Within DFT (LDA), the (10-10) facet of Sc4Ag2InAl intermetallic [R-3m] (thickness t = 7.0 Å) is found to have an electronic DOS in a window of about ±0.2 eV centered on the Fermi energy of 1.054 states/eV per atom.